Calculated properties

According to GGA-PBEsol, AuCs₂I in Cmcm has a bulk modulus B0 of 9 GPa. According to GGA-PBEsol, Cu₂ScCaSi₂ in P3̄m1 has a bulk modulus B0 of 85 GPa. At the PET-OMAD-S (machine-learned potential) level, PdK₂S₂ in Cmc2₁ shows a bulk modulus B0 of 34 GPa. At the PET-OMat-S (machine-learned potential) level, BiTaTi₂ in P4/mmm shows a bulk modulus B0 of 117 GPa. According to HSE, NiIrMo₂ in Pmm2 has a bulk modulus B0 of 308 GPa. According to GGA-PBEsol, SrAgIrGe2 in I-4m2 has a bulk modulus B0 of 90 GPa. According to GGA-PBEsol, HfWZr2C4 in Pmmm has a bulk modulus B0 of 276 GPa. According to GGA-PBEsol, Li2LuYSe4 in P2/m has a bulk modulus B0 of 46 GPa. According to GGA-PBEsol, TaV₂HfC₄ in Pmm2 has a bulk modulus B0 of 299 GPa. At the PET-MAD-S 1.6 (machine-learned potential) level, Zn₂Pt₄ScYSr₂ in C222 shows a bulk modulus B0 of 78 GPa. At the MACE-MPA-0 (machine-learned potential) level, W3Mo3Al2 in Pmm2 shows a bulk modulus B0 of 287 GPa. At the SevenNet-0 (machine-learned potential) level, NiIrZrSi₂ in I4̄m2 shows a bulk modulus B0 of 188 GPa. According to GGA-PBEsol, ordered In₀.₇₅Al₀.₂₅P₀.₅Sb₀.₅ in Pmm2 has a bulk modulus B0 of 56 GPa. At the GFN1-xTB (tight binding) level, In5GaP5As in P3m1 shows a bulk modulus B0 of 66 GPa. According to SevenNet-l3i5 (machine-learned potential), Bi4S3O4 in Amm2 has a bulk modulus B0 of 75 GPa. According to PET-OMat-S (machine-learned potential), InIr₂Mg in P4/mmm has a bulk modulus B0 of 167 GPa. According to MACE-MPA-0 (machine-learned potential), TaLaCa₂O₆ in C2/m has a bulk modulus B0 of 127 GPa. At the GGA-PBEsol level, Al₅NAs₄ in Imm2 shows a bulk modulus B0 of 82 GPa. According to GGA-PBEsol, ordered HgS₀.₁₂₅Se₀.₈₇₅ in P3m1 has a bulk modulus B0 of 52 GPa. At the GGA-PBEsol level, CuK₄RbO₂S in P4/mmm shows a bulk modulus B0 of 27 GPa. According to GGA-PBEsol, RuWNbC₃ in Cm has a bulk modulus B0 of 354 GPa. According to PET-OMAD-S (machine-learned potential), BaSr2SnO in P4/mmm has a bulk modulus B0 of 44 GPa. According to GGA-PBEsol, Sc6AsP2Se3 in C2/m has a bulk modulus B0 of 98 GPa. At the PET-MAD-S 1.6 (machine-learned potential) level, Rh₄YP₃ in P4/mmm shows a bulk modulus B0 of 170 GPa. At the PET-MAD-S 1.6 (machine-learned potential) level, WZn₂MgN₄ in I4̄2m shows a bulk modulus B0 of 143 GPa. According to Stillinger-Weber (force field), Zn₆SSe₅ in P3m1 has a bulk modulus B0 of 69 GPa. At the r²SCAN level, MoNb₇W₄ in I4/mmm shows a bulk modulus B0 of 226 GPa. According to GGA-PBEsol, ordered Sn₀.₁₂₅Si₀.₈₇₅C in P4̄m2 has a bulk modulus B0 of 209 GPa. At the HSE level, Al₄Ni₃Ag in Cmmm shows a bulk modulus B0 of 150 GPa. At the vdW-DF3-opt2 level, PdYP in P6₃/mmc shows a bulk modulus B0 of 121 GPa. At the GGA-PBEsol level, KOsF6 in R-3m shows a bulk modulus B0 of 16 GPa. At the GGA-PBEsol level, Mg2CdZnS4 in P-4m2 shows a bulk modulus B0 of 63 GPa.